Computed values

crystal & system & theory & magnetic moment within the Ti's atomic spheres (at 9.79 fs) [μB] & magnetic moment within the Ti's atomic spheres (at 20.92 fs) [μB] & magnetic moment within the Ti's atomic spheres (at 33.46 fs) [μB] & magnetic moment within the Ti's atomic spheres (at 45.49 fs) [μB] & magnetic moment within the Ti's atomic spheres (at 62.5 fs) [μB] & magnetic moment within the Ti's atomic spheres (at 79.49 fs) [μB] \\
\hline
bare C54-TiSi2(001) & recoil ejection of Ti from the surface, θ = 0° kick along the outward normal to Ti, 7.239 eV, anchored by 2 Ti-Ti and 8 Ti-Si bonds, 0.07 Å below the highest atom, 1.57 nm² cell, 0 K, single trajectory & r2SCAN molecular dynamics & 0.00 & 1.46 & 1.85 & 2.07 & 2.22 & 2.30 \\